{"compound": "rock-salt SrO", "space_group": "Fm-3m", "system": "(110) surface, 9.0 Å film", "method": "DFT (r2SCAN)", "ionization potential [eV]": 3.11}
{"compound": "ordered In0.4Ga0.6P(010) slab", "space_group": "Cm", "system": "t_film = 8.0 Å", "method": "DFT (r2SCAN)", "ionization potential [eV]": 5.55}